First-principles data

Task: estimate the MACE-MPA-0 (machine-learned potential) result for ReMoPSb3 (space group Cm).
Answer: lowest optical phonon at the zone centre (negative if imaginary) 89.46 cm⁻¹

Task: estimate the r²SCAN result for HgPb2SnS4 (space group C2/m).
Answer: lowest optical phonon at the zone centre (negative if imaginary) -63.44 cm⁻¹

Q: What does PET-OMat-S (machine-learned potential) give for intermetallic Pd2CuIn2 (space group I4/mmm)?
A: The lowest optical phonon at the zone centre (negative if imaginary) is 66.13 cm⁻¹.

Q: What does MACE-MPA-0 (machine-learned potential) give for the titanium rhodium nickel boride Ti2Rh4Ni2B (space group I4/mmm)?
A: The lowest optical phonon at the zone centre (negative if imaginary) is 87.45 cm⁻¹.